Computed values

## Pd2Se2IBr3 (space group Pm), on the lattice of Pd2Te2IBr3
r²SCAN+rVV10 results
frequency of the lowest Γ-point optical mode (negative values denote imaginary frequencies): -98.42 cm-1